Simulation summary

crystal; symmetry; method; result
SrSiF6; No. 166; r2SCAN+rVV10; magnetic moment 0.0 μB per atom
BeTa2Si (0 1 2) surface; No. 11; r2SCAN meta-GGA; work function 4.6 eV
TiOF2; No. 123; r2SCAN meta-GGA; volume 14 Å³ per atom
Ni6Ca2P5; No. 139; the RPA on formation and cohesion (on r2SCAN's orbitals); "cohesive energy by the RPA 4.19 eV per atom; formation energy by the RPA -0.703 eV per atom"
ordered GeSe0.5S0.5; No. 26; rev-vdW-DF2; volume 22 Å³ per atom
MgNa2H4; No. 139; the RPA on a reaction (on r2SCAN's orbitals); energy to give off H2 by the RPA 0.86 eV per molecule
CdAg2SiO4; No. 82; HSE06 hybrid DFT; calculated band gap 1.2 eV
MnP-type NiGe; -; r2SCAN meta-GGA; "density 8.21 g/cm³; energy above competing phases -38 meV/atom; cohesive energy 4.52 eV/atom; states at Fermi level 0.29 per eV per atom"